At the rMS-RPBEl level, La2PdGa3 in Fmmm, orthorhombic shows a mean density of states in a window of roughly ±0.4 eV centred on EF of 0.763 states/eV per atom.

According to DFT (r2SCAN), PbSn2HgSe4 in Cmmm, orthorhombic (remark: doubtful) has a mean density of states in a window of roughly ±0.4 eV centred on EF of 0.182 states/eV per atom.

According to DFT (PBEsol), Ti4NbMo3Fe4 in P2/m (at 4 GPa) has a mean density of states in a window of roughly ±0.4 eV centred on EF of 1.080 states/eV per atom.

According to OFR2, orthorhombic Mo2C (+1.5% biaxial strain in (100), no Poisson relaxation) has a mean density of states in a window of roughly ±0.4 eV centred on EF of 0.585 states/eV per atom.

According to DFT (r2SCAN), NpNi2 in R-3m, rhombohedral (uniaxial [0001] strain of +1.5%) has a mean density of states in a window of roughly ±0.4 eV centred on EF of 1.138 states/eV per atom, an E_strain of 1.861 meV per atom and a longitudinal stress in uniaxial tension (+) or compression (−) of 2.697 GPa.

According to optB88-vdW, V2CrCo9 in P4/mmm, tetragonal has a mean density of states in a window of roughly ±0.4 eV centred on EF of 1.108 states/eV per atom.

According to DFT (PBEsol), LiNbIrAl in P4222, tetragonal has a mean density of states in a window of roughly ±0.4 eV centred on EF of 0.506 states/eV per atom and an energy difference ΔE with respect to the F-43m ordered configuration of 362.0 meV per atom.

At the DFT (PBEsol) level, Hf10Al6N in P-31m (on the lattice of Hf10Ga6N) shows a mean density of states in a window of roughly ±0.4 eV centred on EF of 0.744 states/eV per atom.

According to DFT (r2SCAN), Sc3Sb2Te in P63/mmc (+2% uniaxial strain along [1-100], other dimensions held) has a mean density of states in a window of roughly ±0.4 eV centred on EF of 0.430 states/eV per atom, an E_strain of 3.406 meV per atom and a longitudinal stress in uniaxial tension (+) or compression (−) of 2.197 GPa.

At the hybrid DFT (HSE06) level, TaCu6Al5 in Cmmm, orthorhombic (under biaxial strain of +1.6% in the (001) plane) shows a mean density of states in a window of roughly ±0.4 eV centred on EF of 0.311 states/eV per atom, an E_strain of 2.543 meV per atom and a ⟨σ∥⟩ (tension positive) of 1.436 GPa.

At the DFT (PBEsol) level, Ta4ReWTiMn in Pmm2, orthorhombic shows a mean density of states in a window of roughly ±0.4 eV centred on EF of 0.731 states/eV per atom.

According to DFT (r2SCAN), Mn4BC in P4/mbm, tetragonal has a mean density of states in a window of roughly ±0.4 eV centred on EF of 1.041 states/eV per atom.

At the DFT (r2SCAN) level, La4BiS7 in P-4m2, tetragonal (under 4 GPa) shows a mean density of states in a window of roughly ±0.4 eV centred on EF of 0.199 states/eV per atom.

According to rVV10, URh2Ge2 in I4/mmm, tetragonal has a mean density of states in a window of roughly ±0.4 eV centred on EF of 1.254 states/eV per atom and a maximum spin magnetic moment on a single atom of 2.247 μB.

According to DFT (r2SCAN), Ta2Cr2AlC3 in P63/mmc (+1% biaxial strain in the (0001) plane, other dimensions held) has a mean density of states in a window of roughly ±0.4 eV centred on EF of 0.242 states/eV per atom, a spin polarization near the Fermi level of -5.24 % and a maximum spin magnetic moment on a single atom of 1.748 μB.

According to SCAN, Nb15Sn in Pm-3m, cubic has a mean density of states in a window of roughly ±0.4 eV centred on EF of 1.094 states/eV per atom.